compound	space group	case	theory	workfunction [eV]
Mo2Co3Si4	Imm2, No. 44	(010) slab, film thickness 11.6 Å	SOGGA	4.60
BaZn2InSn	P4/nmm, No. 129	(100) slab, film thickness 7.0 Å	DFT-r2SCAN	3.48
BaCuZn2	R-3m, No. 166	(11-20) slab, film thickness 6.4 Å	DFT-HSE06	2.73
CoTi2Se4	-	(110) film, about 10 Å thick, with S for the outermost Se	DFT-PBEsol	4.80